Simulation summary

formula	case	theory	remark	energy change of reaction, final state = separated products [eV]	pre-desorption reaction energy (to adsorbed products) [eV]	desorption energy of the volatile product [eV]
hydrogen-covered Si(001)-(2×1) surface, apart from the reaction site, with one germanium atom directly underneath that site	reaction Cl* + H* → HCl(g) (recombinative desorption) at neighbouring atoms of two dimers in one row (Si-Cl and Si-H), cell cross-section 2.36 nm² parallel to the surface	r2SCAN+rVV10	not checked against measurements	3.18	3.14	0.03